Compound & Symmetry & System & Theory & Remark & Result \\
\hline
IrRu$_3$(100) & Pmmn, #59 & 6.4 Å film & DFT (LDA) & doubtful & DOS near E$_F$ (about ±0.2 eV) 1.325 states/eV per atom \\
InAg$_5$Sr(100) & I-4m2, #119 & 10.8 Å film & BEEF-vdW & doubtful & DOS near E$_F$ (about ±0.2 eV) 0.357 states/eV per atom \\
Nb$_2$Hf$_2$C$_3$(001) & C2/m, #12 & 10.7 Å film & DFT-PBEsol & - & DOS near E$_F$ (about ±0.2 eV) 0.590 states/eV per atom \\
ZnNiAs(001) & P4/nmm, #129 & 22.1 Å film & DFT-HSE06 & - & DOS near E$_F$ (about ±0.2 eV) 0.363 states/eV per atom \\
BiRuAs(010) & P2$_1$/c, #14 & 12.9 Å film & r²SCAN+SOC & - & DOS near E$_F$ (about ±0.2 eV) 0.483 states/eV per atom \\
Fe$_3$RuTa$_2$(10-10) & P6$_3$/mmc, #194 & 12.4 Å film & HSE12 & - & DOS near E$_F$ (about ±0.2 eV) 0.386 states/eV per atom; near-E$_F$ spin polarization 15.66 %; largest atomic spin magnetic moment 3.514 μ_B \\
RhCo & P4mm & (110) surface, 7.4 Å film & DFT-PBEsol & - & DOS near E$_F$ (about ±0.2 eV) 1.661 states/eV per atom; near-E$_F$ spin polarization -18.91 %; largest atomic spin magnetic moment 1.898 μ_B \\
La5Se4S & I4/mmm & - & r²SCAN+SOC & - & DOS near E$_F$ (about ±0.2 eV) 0.576 states/eV per atom \\
Bi$_2$Sc$_2$Sr$_2$S(100) & I4/mmm, #139 & 7.3 Å film & DFT (LDA) & - & DOS near E$_F$ (about ±0.2 eV) 0.839 states/eV per atom \\
GaZn$_3$Sr$_3$(001) & P-1, #2 & 14.6 Å film & DFT-HSE06 & - & DOS near E$_F$ (about ±0.2 eV) 0.544 states/eV per atom \\
Sn$_2$Cu$_2$La$_3$(100) & Immm, #71 & 10.9 Å film & DFT-PBEsol & - & DOS near E$_F$ (about ±0.2 eV) 1.215 states/eV per atom; near-E$_F$ spin polarization 8.61 %; largest atomic spin magnetic moment 0.147 μ_B \\
CuNi$_2$Ge$_4$(0001) & R-3m, #166 & 16.2 Å film & BEEF-vdW & - & DOS near E$_F$ (about ±0.2 eV) 0.453 states/eV per atom \\
Ti5Ni7 & P-3m1 & (10-10) surface, 8.2 Å film & DFT-PBEsol & - & DOS near E$_F$ (about ±0.2 eV) 1.331 states/eV per atom \\
ZnIr$_2$Sc$_3$(101) & P4/mmm, #123 & 12.1 Å film & DFT-PBEsol & - & DOS near E$_F$ (about ±0.2 eV) 0.668 states/eV per atom \\
Rh$_2$HoB$_2$C & I4/mmm, #139 & - & DFT-HSE06 & not the ground state & DOS near E$_F$ (about ±0.2 eV) 0.212 states/eV per atom; near-E$_F$ spin polarization 0.24 %; largest atomic spin magnetic moment 4.015 μ_B \\
Nb4VMn5 & P4/mmm & - & vdW-DF2 & - & DOS near E$_F$ (about ±0.2 eV) 0.364 states/eV per atom \\